Relaxed structures from a DFT study of Nb on Si's site at the C core of the basal 90° Shockley partial in SiC (P63mc)

They can include metastable forms and reference structures, such as a clean host or a free molecule. Learned potentials proposed many of the starting structures, and made any amorphous part.

The defect in the dipole's cell (C448NbSi447, charge +1), relaxed in r2SCAN:
896
Lattice="19.5527 -20.1928 -1.5565 17.7566 20.1928 1.5522 0 0 12.3107" pbc="T T T"
Si 8.968 -2.391 -0.185
C 8.889 -5.502 -0.063
C 17.575 -17.965 -0.015
Si 19.364 -17.341 -0.01
C 19.452 -15.448 -0.011
Si 15.937 -14.794 -0.012
Si 21.238 -14.822 -0.013
C 15.97 -12.903 -0.012
C 21.282 -12.92 -0.014
Si 14.205 -12.274 -0.012
Si 19.51 -12.287 -0.013
Si 24.848 -12.307 -0.021
C 14.204 -10.4 -0.013
C 19.52 -10.395 -0.012
C 24.864 -10.398 -0.015
Si 12.429 -9.79 -0.014
Si 17.742 -9.765 -0.011
Si 23.082 -9.754 -0.013
Si 28.432 -9.758 -0.016
C 12.412 -7.914 -0.019
C 17.721 -7.872 -0.01
C 23.076 -7.844 -0.01
C 28.442 -7.832 -0.009
Si 8.883 -7.354 -0.035
Si 14.172 -7.283 -0.012
Si 19.49 -7.241 -0.009
Si 24.857 -7.197 -0.009
Si 30.234 -7.204 -0.017
C 14.131 -5.403 -0.008
C 19.438 -5.35 -0.007
C 24.83 -5.286 -0.003
C 30.26 -5.289 -0.021
Si 10.643 -4.887 -0.02
Si 5.403 -4.818 -0.02
Si 15.878 -4.751 -0.005
Si 21.203 -4.706 -0.008
Si 32.08 -4.689 -0.012
Si 26.619 -4.618 0.031
C 10.651 -3.049 -0.01
C 5.482 -2.932 -0.017
C 15.779 -2.859 0.002
C 21.089 -2.811 -0.01
C 32.162 -2.784 -0.017
Si 13.998 -2.265 0.007
Si 3.781 -2.243 0.011
Si 19.271 -2.199 -0.004
Si 24.644 -2.116 0.012
Si 30.374 -2.107 -0.029
C 13.804 -0.374 0.034
C 19.062 -0.313 -0.001
C 36.007 -0.304 -0.006
C 26.564 -2.684 0.092
C 4.041 -0.349 0.072
Si 5.908 0.233 0.123
Si 12.026 0.193 0.105
Si 27.171 0.538 0.371
Si 9.401 0.195 1.202
C 8.069 -3.028 1.362
Si 25.082 0.535 1.404
C 8.975 2.094 1.398
C 20.224 -17.98 1.532
Si 22.029 -17.361 1.536
C 22.115 -15.465 1.528
C 16.804 -15.431 1.526
Si 18.581 -14.807 1.526
Si 23.912 -14.848 1.521
C 13.326 -12.881 1.528
C 18.622 -12.911 1.526
C 23.951 -12.938 1.52
Si 16.855 -12.28 1.526
Si 22.175 -12.293 1.524
C 11.549 -10.409 1.526
C 16.859 -10.396 1.526
C 22.19 -10.394 1.526
C 27.539 -10.408 1.522
Si 9.773 -9.807 1.524
Si 15.084 -9.776 1.527
Si 20.407 -9.761 1.528
Si 25.759 -9.752 1.524
C 9.764 -7.941 1.511
C 15.063 -7.891 1.526
C 20.391 -7.861 1.53
C 25.762 -7.832 1.529
Si 11.529 -7.325 1.526
Si 16.825 -7.257 1.529
Si 22.167 -7.225 1.53
Si 27.548 -7.186 1.534
C 6.255 -5.457 1.516
C 11.508 -5.461 1.529
C 16.774 -5.371 1.533
C 22.12 -5.331 1.532
C 27.557 -5.268 1.547
Si 8.027 -4.88 1.457
Si 13.243 -4.79 1.531
Si 18.529 -4.727 1.533
Si 23.893 -4.676 1.534
Si 29.384 -4.655 1.532
C 2.883 -2.873 1.542
C 13.168 -2.897 1.544
C 18.416 -2.833 1.536
C 23.777 -2.781 1.536
C 29.454 -2.759 1.533
Si 6.366 -2.363 1.525
Si 11.395 -2.323 1.532
Si 16.617 -2.22 1.544
Si 21.942 -2.175 1.534
Si 33.115 -2.173 1.527
C 21.697 -0.293 1.531
C 33.358 -0.281 1.5
Si 19.901 0.328 1.542
Si 35.157 0.337 1.523
Si 29.925 0.395 1.524
C 19.733 2.221 1.544
Si 5.16 2.797 1.549
Si 21.477 2.866 1.541
Si 31.856 2.895 1.543
C 5.242 4.697 1.534
C 10.692 4.662 1.532
C 16.079 4.715 1.545
C 21.401 4.75 1.546
C 31.92 4.781 1.543
Si 7.046 5.312 1.51
Si 12.479 5.321 1.542
Si 17.85 5.359 1.544
Si 28.428 5.459 1.548
C 7.075 7.23 1.526
C 12.446 7.228 1.54
C 17.803 7.252 1.544
C 23.121 7.284 1.547
C 28.427 7.324 1.543
Si 10.657 7.861 1.541
Si 16.02 7.874 1.545
Si 21.346 7.888 1.545
Si 26.653 7.916 1.548
C 10.659 9.774 1.541
C 16.009 9.766 1.544
C 21.33 9.766 1.543
C 26.645 9.778 1.538
Si 14.232 10.405 1.544
Si 19.56 10.397 1.543
Si 24.868 10.383 1.54
C 14.251 12.309 1.546
C 19.571 12.287 1.544
C 24.866 12.252 1.535
Si 16.04 12.931 1.546
Si 21.346 12.897 1.542
C 16.094 14.824 1.549
C 21.386 14.779 1.543
Si 17.889 15.449 1.549
Si 27.661 -2.092 1.608
C 11.15 -0.431 1.602
C 1.337 -0.318 1.551
C 16.403 -0.332 1.562
Si 3.14 0.301 1.569
Si 14.591 0.282 1.593
C 3.341 2.193 1.552
C 14.42 2.178 1.569
C 30.083 2.289 1.558
C 24.914 2.387 1.552
Si 10.755 2.766 1.555
Si 16.184 2.825 1.556
Si 26.665 2.992 1.602
C 26.667 4.848 1.574
Si 23.152 5.405 1.552
C 18.001 17.345 1.555
Si 16.252 17.994 1.551
C 28.156 -0.239 1.738
C 6.738 -0.524 1.756
C 8.271 -0.527 2.47
Si 8.804 -2.361 2.906
Si 8.882 -7.342 3.045
C 8.877 -5.48 3.02
Si 24.685 -2.119 3.045
C 24.413 -0.237 3.002
C 30.818 -0.249 3.014
Si 22.56 0.36 3.05
Si 7.932 2.724 2.974
C 7.953 4.644 3.024
C 17.57 -17.964 3.065
Si 19.358 -17.34 3.067
C 19.449 -15.447 3.065
Si 15.948 -14.781 3.066
Si 21.235 -14.82 3.064
C 15.976 -12.896 3.066
C 21.28 -12.919 3.063
Si 14.208 -12.276 3.068
Si 19.508 -12.286 3.065
Si 24.851 -12.309 3.057
C 14.207 -10.402 3.067
C 19.519 -10.395 3.067
C 24.866 -10.398 3.063
Si 12.432 -9.794 3.064
Si 17.741 -9.766 3.067
Si 23.083 -9.755 3.065
Si 28.432 -9.758 3.064
C 12.418 -7.924 3.059
C 17.72 -7.873 3.068
C 23.076 -7.845 3.068
C 28.442 -7.831 3.073
Si 14.174 -7.285 3.064
Si 19.489 -7.242 3.069
Si 24.858 -7.198 3.068
Si 30.234 -7.204 3.075
C 14.134 -5.406 3.065
C 19.436 -5.352 3.071
C 24.832 -5.289 3.069
C 30.262 -5.289 3.084
Si 5.406 -4.821 3.064
Si 10.616 -4.836 3.051
Si 15.876 -4.748 3.072
Si 21.201 -4.708 3.071
Si 32.087 -4.696 3.074
Si 26.622 -4.62 3.076
C 5.492 -2.941 3.072
C 10.572 -2.939 3.059
C 15.772 -2.853 3.079
C 21.083 -2.816 3.072
C 32.181 -2.802 3.078
C 26.573 -2.688 3.079
Si 13.983 -2.251 3.088
Si 3.78 -2.25 3.079
Si 19.269 -2.2 3.076
Si 30.412 -2.111 3.07
C 3.967 -0.35 3.108
C 13.703 -0.365 3.142
C 19.053 -0.315 3.075
C 35.996 -0.302 3.075
Si 5.758 0.238 3.144
Si 0.496 0.321 3.093
Si 17.259 0.31 3.09
Si 32.561 0.361 3.051
C 6.064 2.131 3.064
C 11.67 2.117 3.102
C 17.087 2.204 3.089
C 22.36 2.247 3.082
C 32.708 2.256 3.076
C 27.528 2.378 3.148
Si 13.469 2.784 3.096
Si 18.84 2.845 3.083
Si 24.076 2.93 3.102
Si 34.481 2.872 3.075
Si 29.277 3 3.093
C 13.383 4.681 3.081
C 18.748 4.731 3.082
C 24.034 4.802 3.101
C 29.301 4.852 3.083
Si 9.756 5.286 3.069
Si 15.167 5.338 3.084
Si 20.508 5.375 3.084
Si 25.786 5.446 3.107
Si 31.07 5.437 3.081
C 9.758 7.21 3.075
C 15.125 7.239 3.082
C 20.467 7.263 3.083
C 25.772 7.312 3.091
Si 7.975 7.867 3.069
Si 13.338 7.864 3.082
Si 18.688 7.88 3.083
Si 23.997 7.904 3.086
Si 29.311 7.92 3.082
C 13.333 9.768 3.083
C 18.674 9.766 3.082
C 23.984 9.771 3.08
Si 11.555 10.422 3.081
Si 16.901 10.401 3.083
Si 22.212 10.39 3.081
C 11.568 12.344 3.085
C 16.918 12.298 3.084
C 22.216 12.27 3.08
Si 18.699 12.918 3.084
Si 23.99 12.866 3.074
Si 13.366 12.953 3.084
C 18.751 14.807 3.086
C 13.411 14.851 3.085
Si 20.535 15.425 3.084
Si 15.22 15.468 3.087
C 15.326 17.366 3.088
Si 18.905 17.978 3.094
Si 11.824 0.213 3.196
Si 27.876 0.565 3.443
Si 8.333 0.21 4.293
C 8.054 -3.007 4.495
Si 29.969 0.541 4.472
C 8.794 2.081 4.499
C 20.222 -17.978 4.604
Si 22.024 -17.358 4.605
C 22.114 -15.463 4.601
C 16.802 -15.434 4.605
Si 18.58 -14.808 4.606
Si 23.911 -14.846 4.593
C 13.323 -12.888 4.607
C 18.622 -12.912 4.605
C 23.951 -12.937 4.595
Si 16.855 -12.28 4.606
Si 22.174 -12.293 4.601
C 11.55 -10.409 4.603
C 16.859 -10.396 4.606
C 22.19 -10.393 4.604
C 27.538 -10.409 4.599
Si 9.774 -9.809 4.598
Si 15.084 -9.774 4.605
Si 20.408 -9.76 4.605
Si 25.759 -9.752 4.602
C 9.766 -7.944 4.584
C 15.062 -7.889 4.605
C 20.393 -7.859 4.607
C 25.761 -7.83 4.607
Si 11.528 -7.324 4.59
Si 16.824 -7.256 4.607
Si 22.17 -7.222 4.607
Si 27.544 -7.177 4.613
C 6.255 -5.463 4.596
C 11.507 -5.458 4.583
C 16.772 -5.37 4.61
C 22.126 -5.325 4.609
C 27.534 -5.244 4.625
Si 8.018 -4.871 4.556
Si 13.249 -4.8 4.604
Si 18.528 -4.727 4.611
Si 23.904 -4.668 4.607
Si 29.338 -4.604 4.609
C 2.887 -2.866 4.62
C 13.181 -2.917 4.615
C 18.413 -2.833 4.614
C 23.811 -2.766 4.599
C 29.337 -2.631 4.605
Si 11.415 -2.368 4.628
Si 6.371 -2.302 4.607
Si 16.616 -2.218 4.618
Si 21.954 -2.173 4.604
Si 33.125 -2.174 4.608
C 1.355 -0.317 4.639
C 16.41 -0.331 4.626
C 21.698 -0.293 4.581
C 33.358 -0.282 4.606
Si 14.603 0.286 4.643
Si 19.901 0.328 4.603
Si 35.154 0.338 4.616
Si 25.122 0.387 4.601
C 3.361 2.189 4.632
C 14.406 2.18 4.627
C 19.731 2.22 4.619
C 24.961 2.285 4.633
C 30.141 2.391 4.621
Si 10.679 2.688 4.601
Si 5.192 2.784 4.624
Si 16.174 2.826 4.623
Si 21.472 2.866 4.618
Si 31.89 2.938 4.617
C 10.655 4.62 4.609
C 5.252 4.688 4.613
C 16.078 4.714 4.621
C 21.399 4.751 4.622
C 26.665 4.835 4.649
C 31.94 4.81 4.618
Si 7.056 5.299 4.586
Si 12.457 5.299 4.616
Si 17.849 5.358 4.621
Si 23.146 5.417 4.628
Si 28.428 5.448 4.631
C 7.078 7.223 4.603
C 12.437 7.216 4.618
C 17.803 7.252 4.621
C 23.117 7.291 4.624
C 28.427 7.317 4.623
Si 10.654 7.859 4.614
Si 16.019 7.873 4.62
Si 21.343 7.891 4.622
Si 26.653 7.915 4.626
C 10.658 9.774 4.618
C 16.009 9.766 4.621
C 21.329 9.768 4.62
C 26.644 9.776 4.616
Si 14.232 10.407 4.621
Si 19.559 10.397 4.621
Si 24.869 10.384 4.617
C 14.251 12.312 4.623
C 19.571 12.287 4.622
C 24.867 12.255 4.612
Si 16.04 12.932 4.623
Si 21.346 12.897 4.62
C 16.094 14.825 4.625
C 21.386 14.778 4.621
Si 17.889 15.451 4.626
C 18 17.349 4.632
Si 16.249 17.995 4.629
Si 27.381 -2.064 4.674
C 6.589 -0.403 4.686
Si 3.172 0.297 4.665
Si 26.671 2.974 4.676
C 11.024 -0.536 4.84
C 26.896 -0.233 4.799
C 9.48 -0.555 5.514
Si 8.97 -2.39 5.97
C 17.575 -17.965 6.14
Si 19.363 -17.341 6.144
C 19.452 -15.448 6.144
Si 15.937 -14.794 6.144
Si 21.238 -14.822 6.142
C 15.97 -12.903 6.144
C 21.282 -12.92 6.141
Si 14.206 -12.274 6.144
Si 19.51 -12.287 6.143
Si 24.848 -12.307 6.134
C 14.205 -10.4 6.143
C 19.52 -10.395 6.144
C 24.864 -10.398 6.14
Si 12.429 -9.79 6.142
Si 17.742 -9.765 6.144
Si 23.082 -9.754 6.143
Si 28.432 -9.758 6.138
C 12.412 -7.914 6.137
C 17.721 -7.872 6.145
C 23.076 -7.844 6.146
C 28.442 -7.831 6.146
Si 8.882 -7.355 6.12
Si 14.171 -7.283 6.144
Si 19.49 -7.241 6.146
Si 24.857 -7.197 6.147
Si 30.234 -7.204 6.138
C 8.888 -5.504 6.092
C 14.13 -5.404 6.147
C 19.437 -5.35 6.148
C 30.26 -5.289 6.134
Si 10.643 -4.89 6.137
Si 5.405 -4.816 6.133
Si 15.876 -4.749 6.15
Si 21.203 -4.706 6.147
Si 32.08 -4.689 6.143
C 10.65 -3.057 6.147
C 5.485 -2.928 6.134
C 21.088 -2.811 6.145
C 32.162 -2.784 6.138
Si 30.374 -2.107 6.126
C 24.236 -0.262 6.104
C 36.006 -0.304 6.148
C 30.64 -0.216 6.079
Si 22.495 0.351 6.13
Si 32.494 0.372 6.124
C 11.693 2.122 6.138
Si 7.94 2.726 6.082
C 7.955 4.646 6.123
Si 9.754 5.292 6.137
C 9.758 7.213 6.15
Si 7.974 7.867 6.145
C 24.83 -5.286 6.152
Si 26.619 -4.618 6.186
C 15.775 -2.856 6.157
C 26.565 -2.684 6.247
Si 13.992 -2.256 6.16
Si 3.783 -2.24 6.164
Si 19.271 -2.199 6.151
Si 24.644 -2.116 6.168
C 13.787 -0.364 6.186
C 4.048 -0.346 6.224
C 19.061 -0.313 6.154
Si 11.994 0.225 6.226
Si 0.491 0.323 6.165
Si 17.252 0.31 6.166
C 6.091 2.14 6.179
C 17.081 2.204 6.161
C 22.351 2.246 6.153
C 32.696 2.257 6.155
C 27.516 2.354 6.227
Si 13.477 2.798 6.153
Si 18.838 2.842 6.159
Si 24.071 2.935 6.155
Si 29.269 2.948 6.176
Si 34.477 2.869 6.157
C 13.386 4.689 6.156
C 18.748 4.729 6.16
C 24.031 4.803 6.159
C 29.294 4.821 6.169
Si 15.169 5.342 6.157
Si 20.508 5.374 6.161
Si 25.786 5.443 6.181
Si 31.063 5.426 6.159
C 15.127 7.241 6.158
C 20.467 7.263 6.161
C 25.771 7.311 6.167
Si 13.338 7.863 6.155
Si 18.688 7.88 6.16
Si 23.996 7.903 6.163
Si 29.311 7.921 6.16
C 13.335 9.765 6.158
C 18.674 9.766 6.16
C 23.985 9.77 6.157
Si 11.557 10.418 6.157
Si 16.901 10.401 6.16
Si 22.212 10.39 6.158
C 11.574 12.332 6.162
C 16.918 12.298 6.162
C 22.217 12.27 6.158
Si 18.699 12.919 6.161
Si 23.99 12.864 6.152
Si 13.369 12.95 6.163
C 13.416 14.848 6.167
C 18.751 14.809 6.163
Si 20.536 15.429 6.162
Si 15.223 15.467 6.165
C 15.332 17.364 6.168
Si 18.908 17.979 6.173
Si 5.921 0.241 6.274
Si 27.172 0.538 6.526
Si 9.397 0.198 7.358
C 8.066 -3.03 7.516
Si 8.026 -4.881 7.611
Si 25.082 0.535 7.56
C 8.961 2.094 7.566
Si 10.737 2.774 7.635
C 20.224 -17.981 7.686
Si 22.028 -17.362 7.688
C 22.115 -15.466 7.682
C 16.805 -15.431 7.682
Si 18.581 -14.807 7.681
Si 23.912 -14.849 7.674
C 13.326 -12.881 7.683
C 18.622 -12.911 7.681
C 23.951 -12.939 7.675
Si 16.855 -12.28 7.681
Si 22.175 -12.294 7.68
C 11.549 -10.409 7.682
C 16.86 -10.397 7.682
C 22.19 -10.394 7.682
C 27.538 -10.407 7.677
Si 9.773 -9.807 7.679
Si 15.084 -9.776 7.682
Si 20.407 -9.761 7.683
Si 25.758 -9.752 7.679
C 9.765 -7.941 7.667
C 15.063 -7.891 7.681
C 20.391 -7.861 7.685
C 25.762 -7.832 7.684
Si 11.529 -7.325 7.682
Si 16.825 -7.257 7.684
Si 22.167 -7.225 7.685
Si 27.548 -7.186 7.689
C 6.254 -5.458 7.67
C 11.508 -5.461 7.686
C 16.773 -5.37 7.687
C 22.119 -5.331 7.687
C 27.557 -5.268 7.702
Si 13.243 -4.789 7.685
Si 18.529 -4.727 7.687
Si 23.893 -4.675 7.689
Si 29.384 -4.655 7.688
C 2.883 -2.873 7.694
C 13.168 -2.895 7.698
C 18.415 -2.833 7.69
C 23.777 -2.781 7.691
C 29.454 -2.759 7.688
Si 6.364 -2.364 7.678
Si 11.395 -2.319 7.68
Si 16.616 -2.219 7.697
Si 21.942 -2.175 7.689
Si 33.115 -2.173 7.682
C 11.152 -0.423 7.746
C 1.336 -0.318 7.703
C 16.399 -0.331 7.715
C 21.697 -0.293 7.687
C 33.358 -0.281 7.655
Si 3.138 0.301 7.717
Si 14.587 0.284 7.734
Si 19.901 0.328 7.696
Si 35.157 0.337 7.678
Si 29.926 0.395 7.68
C 3.337 2.193 7.699
C 14.409 2.179 7.697
C 19.733 2.221 7.698
C 30.083 2.289 7.714
C 24.914 2.387 7.708
Si 5.154 2.798 7.686
Si 16.179 2.825 7.697
Si 21.477 2.866 7.696
Si 31.857 2.895 7.699
C 5.241 4.698 7.686
C 10.688 4.666 7.682
C 16.078 4.714 7.697
C 21.401 4.75 7.701
C 26.667 4.848 7.729
C 31.92 4.781 7.698
Si 7.045 5.311 7.658
Si 12.477 5.322 7.691
Si 17.849 5.359 7.697
Si 23.152 5.405 7.707
Si 28.428 5.459 7.703
C 7.074 7.23 7.68
C 12.445 7.228 7.697
C 17.803 7.252 7.698
C 23.121 7.283 7.703
C 28.427 7.324 7.698
Si 10.656 7.862 7.688
Si 16.019 7.874 7.697
Si 21.346 7.888 7.7
Si 26.653 7.916 7.703
C 10.658 9.774 7.696
C 16.009 9.766 7.699
C 21.33 9.766 7.698
C 26.645 9.778 7.694
Si 14.232 10.405 7.698
Si 19.56 10.397 7.698
Si 24.868 10.383 7.695
C 14.251 12.309 7.701
C 19.571 12.287 7.699
C 24.866 12.251 7.69
Si 16.04 12.931 7.701
Si 21.346 12.897 7.697
C 16.094 14.824 7.704
C 21.387 14.78 7.697
Si 17.889 15.449 7.704
C 18.001 17.346 7.709
Si 16.252 17.994 7.706
Si 27.662 -2.092 7.763
Si 26.665 2.992 7.758
C 6.732 -0.527 7.909
C 28.156 -0.239 7.893
C 8.259 -0.531 8.623
Si 8.799 -2.365 9.059
Si 7.88 2.711 9.098
C 17.571 -17.964 9.22
Si 19.36 -17.341 9.223
C 19.449 -15.448 9.221
Si 15.948 -14.781 9.222
Si 21.236 -14.822 9.22
C 15.977 -12.896 9.222
C 21.28 -12.92 9.219
Si 14.208 -12.276 9.223
Si 19.508 -12.287 9.221
Si 24.85 -12.31 9.212
C 14.207 -10.402 9.222
C 19.519 -10.395 9.222
C 24.866 -10.399 9.218
Si 12.432 -9.794 9.22
Si 17.741 -9.766 9.222
Si 23.082 -9.755 9.221
Si 28.432 -9.758 9.219
C 12.418 -7.924 9.215
C 17.72 -7.873 9.223
C 23.076 -7.845 9.223
C 28.442 -7.831 9.229
Si 8.882 -7.341 9.201
Si 14.174 -7.284 9.219
Si 19.489 -7.242 9.224
Si 24.858 -7.198 9.223
Si 30.234 -7.204 9.23
C 8.877 -5.477 9.175
C 14.133 -5.404 9.221
C 19.436 -5.352 9.226
C 24.832 -5.289 9.225
C 30.262 -5.289 9.239
Si 5.404 -4.824 9.218
Si 10.617 -4.832 9.206
Si 15.877 -4.749 9.227
Si 21.201 -4.708 9.226
Si 32.087 -4.696 9.229
Si 26.622 -4.62 9.231
C 5.487 -2.947 9.224
C 10.571 -2.929 9.214
C 15.774 -2.853 9.234
C 21.082 -2.816 9.226
C 32.181 -2.802 9.233
C 26.572 -2.688 9.234
Si 3.774 -2.253 9.233
Si 13.987 -2.256 9.241
Si 19.268 -2.2 9.23
Si 24.685 -2.119 9.2
Si 30.412 -2.111 9.225
C 19.052 -0.315 9.229
C 35.996 -0.302 9.229
C 24.413 -0.237 9.157
C 30.819 -0.249 9.17
Si 0.496 0.32 9.247
Si 17.258 0.31 9.242
Si 22.559 0.36 9.205
Si 32.561 0.361 9.207
C 6.027 2.127 9.206
C 11.736 2.103 9.168
C 17.083 2.205 9.237
C 22.359 2.247 9.237
C 32.709 2.256 9.231
Si 13.516 2.795 9.235
Si 18.839 2.845 9.235
Si 34.482 2.871 9.231
Si 29.277 3 9.248
C 7.946 4.636 9.178
C 13.39 4.684 9.234
C 18.748 4.731 9.236
C 29.301 4.852 9.238
Si 9.741 5.3 9.197
Si 15.176 5.343 9.236
Si 20.508 5.375 9.238
Si 31.07 5.437 9.237
C 9.754 7.216 9.225
C 15.128 7.242 9.237
C 20.467 7.263 9.238
C 25.772 7.312 9.246
Si 7.971 7.87 9.222
Si 13.341 7.868 9.234
Si 18.689 7.88 9.237
Si 23.996 7.904 9.241
Si 29.311 7.92 9.238
C 13.334 9.77 9.237
C 18.674 9.766 9.237
C 23.984 9.771 9.235
Si 11.554 10.422 9.236
Si 16.901 10.401 9.237
Si 22.212 10.39 9.236
C 11.568 12.343 9.24
C 16.918 12.298 9.239
C 22.216 12.27 9.235
Si 18.699 12.918 9.239
Si 23.989 12.866 9.228
Si 13.366 12.953 9.239
C 18.751 14.807 9.241
C 13.411 14.851 9.24
Si 20.535 15.425 9.238
Si 15.22 15.468 9.242
C 15.326 17.365 9.243
Si 18.905 17.978 9.248
C 3.954 -0.354 9.261
C 13.713 -0.366 9.297
Si 5.738 0.23 9.292
Si 11.853 0.186 9.326
C 27.528 2.378 9.304
Si 24.075 2.93 9.257
C 24.034 4.802 9.256
Si 25.786 5.446 9.263
Si 27.876 0.565 9.599
Si 8.273 0.167 10.444
Si 29.969 0.541 10.628
C 8.627 2.021 10.649
C 9.766 -7.943 10.739
Si 11.528 -7.323 10.745
C 11.507 -5.455 10.738
Si 8.017 -4.871 10.711
C 8.049 -3.006 10.651
C 21.697 -0.293 10.736
Si 7.052 5.297 10.741
C 20.224 -17.979 10.761
Si 22.026 -17.359 10.765
C 22.115 -15.464 10.757
C 16.803 -15.434 10.761
Si 18.58 -14.809 10.761
Si 23.911 -14.848 10.751
C 13.323 -12.888 10.762
C 18.622 -12.912 10.76
C 23.951 -12.938 10.751
Si 16.855 -12.28 10.761
Si 22.174 -12.294 10.757
C 11.55 -10.408 10.759
C 16.859 -10.396 10.762
C 22.19 -10.394 10.759
C 27.538 -10.409 10.754
Si 9.774 -9.808 10.754
Si 15.084 -9.774 10.76
Si 20.408 -9.76 10.76
Si 25.758 -9.751 10.758
C 15.062 -7.889 10.76
C 20.393 -7.859 10.762
C 25.76 -7.83 10.763
Si 16.825 -7.257 10.762
Si 22.17 -7.222 10.762
Si 27.544 -7.177 10.768
C 6.254 -5.463 10.752
C 16.773 -5.371 10.765
C 22.126 -5.325 10.764
C 27.534 -5.244 10.781
Si 13.248 -4.799 10.76
Si 18.529 -4.727 10.766
Si 23.904 -4.668 10.762
Si 29.338 -4.604 10.764
C 2.885 -2.868 10.776
C 13.181 -2.912 10.77
C 18.415 -2.834 10.769
C 23.811 -2.766 10.755
C 29.337 -2.631 10.76
Si 11.414 -2.361 10.782
Si 6.357 -2.316 10.762
Si 16.619 -2.22 10.774
Si 21.954 -2.173 10.759
Si 33.126 -2.174 10.764
Si 27.381 -2.064 10.829
C 6.553 -0.426 10.84
C 1.351 -0.319 10.795
C 16.414 -0.332 10.781
C 33.358 -0.282 10.762
Si 3.166 0.295 10.82
Si 14.613 0.282 10.8
Si 19.9 0.328 10.758
Si 35.155 0.337 10.772
Si 25.121 0.387 10.756
C 3.354 2.186 10.788
C 14.42 2.178 10.782
C 19.728 2.22 10.773
C 24.961 2.285 10.789
C 30.141 2.391 10.777
Nb 10.642 2.613 10.787
Si 5.179 2.781 10.778
Si 16.188 2.827 10.778
Si 21.47 2.866 10.773
Si 31.891 2.938 10.773
Si 26.671 2.974 10.831
C 5.25 4.685 10.768
C 10.665 4.691 10.76
C 16.082 4.716 10.776
C 21.398 4.751 10.777
C 26.665 4.834 10.805
C 31.94 4.81 10.774
Si 12.488 5.316 10.772
Si 17.853 5.36 10.776
Si 23.146 5.417 10.783
Si 28.427 5.448 10.787
C 7.078 7.221 10.758
C 12.445 7.224 10.773
C 17.804 7.253 10.776
C 23.117 7.291 10.78
C 28.427 7.317 10.779
Si 10.654 7.858 10.769
Si 16.021 7.875 10.776
Si 21.343 7.891 10.777
Si 26.653 7.915 10.782
C 10.658 9.771 10.773
C 16.009 9.767 10.776
C 21.328 9.768 10.775
C 26.644 9.776 10.771
Si 14.233 10.408 10.776
Si 19.559 10.397 10.776
Si 24.869 10.384 10.772
C 14.251 12.312 10.778
C 19.57 12.286 10.777
C 24.867 12.256 10.767
Si 16.04 12.932 10.778
Si 21.345 12.896 10.775
C 16.094 14.825 10.78
C 21.385 14.777 10.776
Si 17.889 15.45 10.781
C 18 17.349 10.786
Si 16.249 17.995 10.784
C 11.023 -0.505 11.001
C 26.895 -0.233 10.955
C 9.471 -0.544 11.662
C 30.641 -0.216 12.234
C 24.236 -0.262 12.26
Si 0.492 0.322 12.322
Si 17.254 0.31 12.324
Si 22.494 0.351 12.286
Si 32.494 0.372 12.279
C 6.066 2.135 12.345
C 17.081 2.204 12.322
C 22.35 2.246 12.308
C 32.697 2.257 12.31
Si 7.896 2.717 12.262
Si 13.535 2.801 12.332
Si 18.839 2.842 12.316
Si 24.07 2.935 12.311
Si 29.269 2.948 12.331
Si 34.478 2.868 12.313
C 7.951 4.64 12.279
C 13.397 4.689 12.314
C 18.748 4.73 12.316
C 24.031 4.803 12.315
C 29.294 4.821 12.324
Si 9.745 5.301 12.319
Si 15.179 5.346 12.315
Si 20.509 5.374 12.317
Si 25.785 5.443 12.336
Si 31.063 5.426 12.315
C 9.756 7.217 12.311
C 15.13 7.243 12.314
C 20.467 7.263 12.316
C 25.771 7.311 12.323
Si 7.971 7.869 12.302
Si 13.342 7.867 12.314
Si 18.689 7.88 12.316
Si 23.996 7.904 12.318
Si 29.311 7.921 12.315
C 13.336 9.767 12.314
C 18.673 9.766 12.315
C 23.984 9.771 12.313
Si 11.557 10.417 12.314
Si 16.901 10.401 12.316
Si 22.212 10.39 12.314
C 11.574 12.332 12.318
C 16.918 12.298 12.317
C 22.216 12.27 12.313
Si 13.369 12.95 12.319
Si 18.699 12.918 12.317
Si 23.99 12.864 12.308
C 13.416 14.848 12.322
C 18.751 14.808 12.319
Si 20.535 15.427 12.318
Si 15.223 15.466 12.321
C 15.332 17.364 12.324
Si 18.907 17.978 12.329
C 11.792 2.088 12.405
C 27.516 2.354 12.383
